[r²SCAN+U] Ba2Cu2RhO6 (C2/m): mean Bader basin volume (Ba) = 22.5 Å³, mean Bader basin volume (Cu) = 11.8 Å³, mean Bader basin volume (Rh) = 10.8 Å³, mean Bader basin volume (O) = 12.8 Å³
[r²SCAN] Sr2Ga2Ge (C2/m): mean Bader basin volume (Sr) = 21.3 Å³, mean Bader basin volume (Ga) = 30.8 Å³, mean Bader basin volume (Ge) = 31.2 Å³
[r²SCAN] MgMoNi6 (P4/mmm): mean Bader basin volume (Mg) = 4.8 Å³, mean Bader basin volume (Mo) = 12.6 Å³, mean Bader basin volume (Ni) = 12.6 Å³
[r²SCAN] ζ-Mn2N (Pbcn): mean Bader basin volume (Mn) = 11.5 Å³, mean Bader basin volume (N) = 10.2 Å³